Calculated properties

Q: What does r²SCAN give for the (001) surface of Ti2NbPd8 in C2/m (6.0 Å film)?
A: The surface energy γ is 1.89 J m-2.

Q: What does GGA-PBEsol give for substitutional zinc on the silicon site (Zn(Si)) in tetragonal ditantalum silicide in I4/mcm (1 out of 8)?
A: The substitutional energy is 1.51 eV.

Task: estimate the r²SCAN+SOC result for the orthorhombic NbW2Mo3 (010) surface in Cmmm (thickness t = 9.5 Å).
Answer: work function Φ 3.89 eV

Q: What does SG4 give for the orthorhombic Ag2AsSe3 (010) surface in Imm2 (thickness t = 6.0 Å) (remark: doubtful)?
A: The density of electronic states g(E) within roughly 0.2 eV on either side of the Fermi level is 0.464 states/eV per atom.

Task: estimate the HSE result for a neutral tin-on-lanthanum antisite defect (Sn(La)) (site 1 of 2) in tetragonal La8Sn5Te in I-4 (28 atoms per supercell, pure elements as reference) (remark: doubtful: it includes the strain energy of another functional's geometry).
Answer: energy of formation 1.37 eV

Task: estimate the r²SCAN result for oP10-chromium tetraboride.
Answer: elastic Debye temperature θD 1353 K

Task: estimate the r²SCAN+SOC result for the tetragonal Sc3VRu4 (110) surface in P4/mmm (thickness t = 6.6 Å).
Answer: density of electronic states g(E) within roughly 0.2 eV on either side of the Fermi level 0.889 states/eV per atom

Task: estimate the PET-OMAD-S (machine-learned potential) result for monoclinic Ge9C in Cm.
Answer: bulk modulus B 76 GPa

Task: estimate the HISS+SOC result for the tetragonal Mg2RhAu (110) surface in P4/mmm (thickness t = 6.9 Å) (remark: doubtful: it includes the strain energy of another functional's geometry).
Answer: surface energy γ 1.33 J m-2

Q: What does GGA-PBEsol give for substitutional vanadium on the tungsten site (site 2 of 2) in monoclinic Ta2W3C5 in Cm (1 out of 9)?
A: The density of electronic states g(E) within roughly 0.4 eV on either side of the Fermi level is 0.548 states/eV per atom.

Task: estimate the GGA-PBEsol result for cubic CsKNaUCl6 in F-43m.
Answer: D_calc 3.411 g/cc, average nearest-neighbour interatomic distance 2.922 Å, cell length a 10.79 Å, mean interatomic distance between cesium and its 12 nearest neighbouring atoms 3.816 Å and mean interatomic distance between potassium and its 12 nearest neighbouring atoms 3.816 Å

Q: What does r²SCAN+rVV10 give for monoclinic Hf3SnS8 in P2/m?
A: The conduction-band effective mass is 0.44 m₀.